Computed values

AlIn2NAs2(100) surface [I-4m2], 7.9 Å film; r²SCAN; valence band maximum below the vacuum level 4.81 eV
NaP [P212121], (001) surface, 5.0 Å film; LDA; valence band maximum below the vacuum level 2.96 eV